First-principles data

We ran DFT-r2SCAN on LaCo4P12 (space group Im-3) and found that its 400–700 nm absorption cross section per volume of a sphere in water in the small-particle limit is 5.4 μm²/μm³ and its 700–1350 nm absorption cross section per volume of a sphere in water in the small-particle limit is 7.4 μm²/μm³.
We ran DFT-r2SCAN on Mn6Fe2Co (space group P21/m, no. 11) and found that its ρ × λ (worst axis) is 105 ×10⁻¹⁶ Ω m².
When KTl (space group P63/mmc) is calculated with DFT-r2SCAN, the position of the reflectivity dip is 460 nm and the reflectance R(λ_dip) is 41 %.
When CaNi2O4 (space group P2/c, no. 13) is calculated with r2SCAN+U, the density-of-states mass of conduction electrons is 2.1 m_e, the effective density of states in the conduction band at 300 K is 7.4e+19 cm⁻³, the gap to the next-higher conduction band in the same spin channel is 0.07 eV, the separation between the spin-up and spin-down conduction band minima is 0.26 eV, the mh is 5.1 m_e and the hole DOS mass mdh is 5.1 m_e.